DFT results

WC gives CsTlAs2F12 [P-1] (-3.6% biaxial strain in the (001) plane) an electron effective mass m* of 1.03 mₑ.

LDA gives rhombohedral BaBeTe2 [R-3m, No. 166] an electron effective mass m* of 0.38 mₑ.

LDA gives moschelite (HgI) (3 GPa) an electron effective mass m* of 0.15 mₑ.

LDA predicts that orthorhombic ordered SnZr0.5Ti0.5O3 [Pmm2, No. 25] ([001] axis strained uniaxially by +1%) has an electron effective mass m* of 0.34 mₑ.

r2SCAN predicts that rhombohedral Br3Cl3CsPtTl [R3m, No. 160] has an electron effective mass m* of 0.65 mₑ.

optB88-vdW predicts that monoclinic ordered W0.25Mo0.75S0.75Te1.25 [Cm, No. 8] ([010]–[001] shear strain: +2.4%) has an electron effective mass m* of 0.65 mₑ.

PBE predicts that orthorhombic ordered CsTa0.5Nb0.5O3 [Pmm2, No. 25] (-3.6% isotropic strain within the (001) plane) (remark: doubtful) has an electron effective mass m* of 0.55 mₑ.

PBE predicts that trigonal ordered Ga0.5Al0.5N [P3m1, No. 156] has an electron effective mass m* of 0.23 mₑ.

PBEsol gives In2AlPAs2 [Cm] (at 2 GPa) an electron effective mass m* of 0.05 mₑ.

r2SCAN+D3(BJ) predicts that rhombohedral ordered MgSn0.5Si0.5O3 [R3, No. 146] has an electron effective mass m* of 0.41 mₑ.

PBE predicts that orthorhombic ordered Ga0.75Al0.25P0.5Sb0.5 [I212121, No. 24] (remark: doubtful: the gap is so narrow that the bands may be inverted) has an electron effective mass m* of 0.04 mₑ.

BLYP gives cubic ordered NaBr0.75Cl0.25 [Pm-3m, No. 221] (0.5 GPa) an electron effective mass m* of 0.35 mₑ.

r2SCAN+D3(BJ) gives CuI [P3m1] (-1% biaxial strain in the (0001) plane) an electron effective mass m* of 0.24 mₑ. In the lab, unstrained CuI (F-43m) shows an electron mass of 0.33 m_e (from emission band temperature shift, exciton-electron collision emission).

PBEsol gives GeZr3O8 [P-4m2] an electron effective mass m* of 0.35 mₑ.

r2SCAN predicts that zinc-blende TeZn (+3.6% isotropic strain within the (001) plane) has an electron effective mass m* of 0.11 mₑ. Measurements on unstrained TeZn (cubic (Td), F-43m) find an electron mass of 0.12 m_e (single crystal).

PBE gives tetragonal ordered Hf0.25Zr0.75O2 [I-42m, No. 121] (-0.8% isotropic strain within the (110) plane) an electron effective mass m* of 0.83 mₑ.

GFN1-xTB (tight binding) predicts that a sheet of WSSe has an electron effective mass m* of 0.43 mₑ.

PBEsol gives rhombohedral LaO6Pb2Ta [R3, No. 146] (ordered R3 structure with 59% unlike-atom pairs) an electron effective mass m* of 1.50 mₑ.

PBE+D3(BJ) gives rhombohedral AlLiO2 [R3m, No. 160] (4.5 GPa) an electron effective mass m* of 0.50 mₑ.

PBE gives monoclinic ordered GeS0.5Te0.5 [Cm, No. 8] (+2% biaxial strain parallel to (001), zero out-of-plane strain) an electron effective mass m* of 0.22 mₑ.

PBE gives trigonal ordered In0.25Sc0.25Al0.5N [P3m1, No. 156] (+2% biaxial strain parallel to (10-10), zero out-of-plane strain) an electron effective mass m* of 0.25 mₑ.

PBE gives tetragonal GeO4Zr [P-4m2, No. 115] an electron effective mass m* of 0.26 mₑ.

PBEsol predicts that tetragonal BaO9Pb2Sn3 [P4/mmm, No. 123] ([110] axis strained uniaxially by +4.5%) has an electron effective mass m* of 0.21 mₑ.

PBE+D3(BJ) predicts that Sr2MgPb2O7 [P-421m] has an electron effective mass m* of 0.38 mₑ.